DFT results

Mn2PtB2 (space group Cmmm, no. 65)
functional: mBEEF
total magnetic moment per atom: 1.39 μB per atom